First-principles data

Within r2SCAN+rVV10, Pmn21-HfO<sub>2</sub> (polar orthorhombic) as a freestanding (011) slab 5 cation layers thick (orientation indexed to a 3.4 × 5.1 × 3.8 Å cell, 1 HF taken up at each surface in every 43 Å² lateral cell, face naming from the as-cut polarization) (remark: not checked against measurements; the film left that phase as it relaxed, and what it became depends on the search) is found to have a layer-resolved ECoN, cation layer 1 from the positive (P+) polar surface of 6.2, a layer-resolved ECoN, cation layer 2 from the positive (P+) polar surface of 6.7, a layer-resolved ECoN, cation layer 3 from the positive (P+) polar surface of 6.6, a layer-resolved ECoN, cation layer 4 from the positive (P+) polar surface of 6.6 and a layer-resolved ECoN, cation layer 5 from the positive (P+) polar surface of 6.2. a substrate-free SnO<sub>2</sub> film (tetragonal rutile, P42/mnm) with (110) orientation and 2 layers of cations (clean slab) was studied in r2SCAN+rVV10 (remark: not checked against measurements), where its cation layer 1 effective coordination number (layers numbered from the surface, mean of top and bottom) equals 5.3. a freestanding (0001)-oriented film of wurtzite GaN (P63mc, 6 cation layers thick) (2×2 slab, Cl⁻ on the positive side and H⁺ on the negative side, each at a coverage of 4 per 35 Å²) was studied in r2SCAN+rVV10 (remark: not checked against measurements; the relaxation didn't fully converge), where its layer-resolved ECoN, cation layer 1 from the positive (P+) polar surface equals 3.8, its layer-resolved ECoN, cation layer 2 from the positive (P+) polar surface equals 4.0, its layer-resolved ECoN, cation layer 3 from the positive (P+) polar surface equals 4.0, its layer-resolved ECoN, cation layer 4 from the positive (P+) polar surface equals 4.0, its layer-resolved ECoN, cation layer 5 from the positive (P+) polar surface equals 4.0 and its layer-resolved ECoN, cation layer 6 from the positive (P+) polar surface equals 4.0. a substrate-free Hf<sub>0.5</sub>Zr<sub>0.5</sub>O<sub>2</sub> film 5 cation layers thick, cut parallel to the (111) plane of the non-polar Pbcn crystal (hkl referred to a 4.9×5.7×5.2 Å cell, Hf/Zr alternating planes, in-plane cell optimized but areas taken as cut, clean surfaces) was studied in r2SCAN+rVV10 (remark: not checked against measurements; the film left that phase as it relaxed, and what it became depends on the search), where its cation layer 1 effective coordination number (layers numbered from the surface, mean of top and bottom) equals 6.4, its cation layer 2 effective coordination number (layers numbered from the surface, mean of top and bottom) equals 6.7 and its cation layer 3 effective coordination number (layers numbered from the surface, mean of top and bottom) equals 6.7. a free-standing (010) slab of polar orthorhombic (Pca21) ZrO<sub>2</sub> with 6 cation layers (bulk P along [001], HF surface density of 2 per 27 Å² on each of the two faces) was studied in r2SCAN+rVV10 (remark: not checked against measurements), where its cation layer 1 effective coordination number (layers numbered from the surface, mean of top and bottom) equals 6.6, its cation layer 2 effective coordination number (layers numbered from the surface, mean of top and bottom) equals 6.8 and its cation layer 3 effective coordination number (layers numbered from the surface, mean of top and bottom) equals 6.8. a free-standing α-PbO<sub>2</sub>-type (Pbcn) TiO<sub>2</sub>(100) slab with 6 cation layers (orientation given for a 4.5 × 5.5 × 4.9 Å bulk cell, each surface carrying 1 adsorbed H<sub>2</sub>O per 27 Å²) was studied in r2SCAN+rVV10 (remark: not checked against measurements), where its cation layer 1 effective coordination number (layers numbered from the surface, mean of top and bottom) equals 4.9, its cation layer 2 effective coordination number (layers numbered from the surface, mean of top and bottom) equals 5.7 and its cation layer 3 effective coordination number (layers numbered from the surface, mean of top and bottom) equals 5.6.